1. NF3 (R3c): BSE on r2SCAN fluorine K-edge XANES linear dichroic signal 3.00 Mb, BSE core-exciton binding energy of the first F K-edge peak 8.7 eV